{"compound": "K2H6CoP2O8", "space_group": "C2/m", "method": "AM05", "theoretical energy of the lowest unoccupied state relative to the highest occupied state [eV]": 0.099}
{"compound": "As2BiLa6P3", "space_group": "P-1, triclinic", "method": "r2SCAN meta-GGA", "theoretical energy of the lowest unoccupied state relative to the highest occupied state [eV]": 0.000}
{"compound": "ordered CdS0.6Se0.4", "space_group": "Immm, orthorhombic", "system": "point defect Bi_S (site 1 of 2), 1 in 9", "method": "HSE06 hybrid DFT", "theoretical energy of the lowest unoccupied state relative to the highest occupied state [eV]": 0.000}
{"compound": "CuMgP", "space_group": "P4/nmm, tetragonal", "system": "point defect Si_P, 12.5% Si", "method": "HSE06 hybrid DFT", "theoretical energy of the lowest unoccupied state relative to the highest occupied state [eV]": 0.000}
{"compound": "AsTe2", "space_group": "P2_1, monoclinic", "system": "point defect Bi_Te (site 2 of 4), 1 in 24", "method": "HSE06+D3(BJ)", "theoretical energy of the lowest unoccupied state relative to the highest occupied state [eV]": 0.000}
{"compound": "B4Ga4P5Sb2Te", "space_group": "P1, triclinic", "system": "close pair", "method": "OFR2", "theoretical energy of the lowest unoccupied state relative to the highest occupied state [eV]": 0.000}
{"compound": "AlAs2Ga2Sb", "space_group": "Pm, monoclinic", "system": "point defect Vac_As× (site 4 of 4), 24-atom cell", "method": "PBE0", "theoretical energy of the lowest unoccupied state relative to the highest occupied state [eV]": 0.000}
{"compound": "Cl6GeK2", "space_group": "I4/m, tetragonal", "method": "optPBE-vdW", "theoretical energy of the lowest unoccupied state relative to the highest occupied state [eV]": 2.004}
{"compound": "Ag2SeSnTe2", "space_group": "Cm, monoclinic", "system": "point defect Cu_Ag, 1 in 12", "method": "GGA-PBEsol", "theoretical energy of the lowest unoccupied state relative to the highest occupied state [eV]": 0.057}
{"compound": "Cd2CuGaS4", "space_group": "Cm, monoclinic", "system": "point defect Zn_Ga, 1 in 4", "method": "r2SCAN meta-GGA", "theoretical energy of the lowest unoccupied state relative to the highest occupied state [eV]": 0.000}
{"compound": "AsGa4In2Sb5", "space_group": "P3m1, trigonal", "system": "point defect Sn_Sb (site 3 of 5), 1 in 15", "method": "HSE06 hybrid DFT", "theoretical energy of the lowest unoccupied state relative to the highest occupied state [eV]": 0.000}
{"compound": "CoCuInNb", "space_group": "F-43m, cubic", "system": "point defect Ga_Co, 1 in 8", "method": "TASK", "theoretical energy of the lowest unoccupied state relative to the highest occupied state [eV]": 0.000}
{"compound": "Mo2STe3", "space_group": "P-6m2", "system": "W substituting for Mo (site 1 of 3), 1 in 12", "method": "rVV10", "theoretical energy of the lowest unoccupied state relative to the highest occupied state [eV]": 0.000}
{"compound": "CsMgRbSn", "space_group": "Amm2, orthorhombic", "method": "TM", "theoretical energy of the lowest unoccupied state relative to the highest occupied state [eV]": 0.193}
{"compound": "K3NaCu2As2", "space_group": "Pm", "system": "neutral As vacancy (9-fold site), 32-atom cell", "method": "SCAN0", "theoretical energy of the lowest unoccupied state relative to the highest occupied state [eV]": 1.403, "total spin moment ms of the cell [μB]": 1, "largest local magnetic moment (spin contribution) [μB]": 0.026}
{"compound": "F6FeV", "space_group": "R-3, rhombohedral", "method": "HSE12", "theoretical energy of the lowest unoccupied state relative to the highest occupied state [eV]": 3.284, "largest local magnetic moment (spin contribution) [μB]": 4.331}
{"compound": "ordered InP0.625As0.25Sb0.125", "space_group": "Amm2, orthorhombic", "system": "point defect Sb_In× (site 2 of 4), 32-atom cell", "method": "DFT-LDA", "theoretical energy of the lowest unoccupied state relative to the highest occupied state [eV]": 0.000}
{"compound": "NbTe4", "space_group": "C2/c, monoclinic", "system": "point defect Ba_Nb, 1 in 6", "method": "HSE06 hybrid DFT", "theoretical energy of the lowest unoccupied state relative to the highest occupied state [eV]": 0.000}
{"compound": "LiO6RuSc2", "space_group": "P2_1/c, monoclinic", "system": "point defect Zr_Sc, 1 in 8", "method": "HSE06 hybrid DFT", "remark": "not the ground state", "theoretical energy of the lowest unoccupied state relative to the highest occupied state [eV]": 1.226, "total spin moment ms of the cell [μB]": 11, "largest local magnetic moment (spin contribution) [μB]": 1.820}
{"compound": "As4Ga4InN", "space_group": "R3m, rhombohedral", "system": "point defect Vac_N×, 40-atom cell", "method": "SCAN+rVV10", "remark": "doubtful: the moment doesn't fit the electron count, so bands are partly filled on this k-mesh", "theoretical energy of the lowest unoccupied state relative to the highest occupied state [eV]": 0.000}
{"compound": "kagome-staircase Ni3O8V2", "system": "point defect Ti_V, 1 in 4", "method": "GGA-PBEsol", "theoretical energy of the lowest unoccupied state relative to the highest occupied state [eV]": 0.000}
{"compound": "ordered In0.625Ga0.375Te0.125Se0.875", "space_group": "Pm, monoclinic", "system": "point defect As_Se (site 1 of 7), 7.14% As", "method": "optPBE-vdW", "theoretical energy of the lowest unoccupied state relative to the highest occupied state [eV]": 0.000}
{"compound": "LaAgO", "space_group": "P4/nmm", "system": "Pb substituting for Ag, 1 in 8", "method": "PBEsol+U", "theoretical energy of the lowest unoccupied state relative to the highest occupied state [eV]": 0.000}
{"compound": "Ba3O8V2", "space_group": "R-3m, rhombohedral", "system": "point defect Rh_V, 1 in 4", "method": "r2SCAN meta-GGA", "theoretical energy of the lowest unoccupied state relative to the highest occupied state [eV]": 1.171}